Simulation summary

compound & space group & functional & EFG Vzz (In) [×10²¹ V/m²] & EFG Vzz (Hf) [×10²¹ V/m²] & EFG asymmetry parameter η at the Hf site & absolute value of the nuclear quadrupole coupling constant of hafnium [MHz] & maximum hafnium nuclear quadrupole resonance (NQR) frequency [MHz] & EFG Vzz (F) [×10²¹ V/m²] \\
\hline
HfInF6 & Fm-3m & r2SCAN meta-GGA & 0.00 & 0.143 & 0.00 & 11.6 & 2.49 & 7.38 \\